Calculated properties

Crystal & Symmetry & Case & Method & Average nearest-neighbour interatomic distance [Å] & Film thickness (nucleus to nucleus) [Å] & Minimum atomic pair distance r_min [Å] \\
\hline
(101) ditantalum silicide surface & #140 & slab thickness = 3.9 Å & GGA-PBE & 2.595 & 2.415 & 2.521 \\
(100) Pd1 Pt1 Si2 Ti2 surface & #31 & slab thickness = 5.7 Å & r²SCAN & 2.453 & 4.014 & 2.303 \\
(001) Fe1 Ni2 surface & #10 & slab thickness = 18.1 Å & GGA-PBEsol & 2.440 & 16.15 & 2.412 \\
GaAlAs2 & Cm & (010) surface, 8.0 Å film & r²SCAN & 2.421 & 6.439 & 2.397 \\
Ru2PtNi2Al5 & P4/mmm & (110) surface, 6.4 Å film & r²SCAN & 2.486 & 4.459 & 2.362 \\
(0001) Al1 Sc3 surface & #194 & slab thickness = 5.0 Å & r²SCAN & 2.969 & 2.613 & 2.969 \\
(010) C54 titanium disilicide surface & - & slab thickness = 6.1 Å & GGA-PBEsol & 2.507 & 5.159 & 2.476 \\
(11-20) Mn1 Ni1 Te2 surface & #166 & slab thickness = 7.6 Å & GGA-PBEsol & 2.583 & 6.092 & 2.530 \\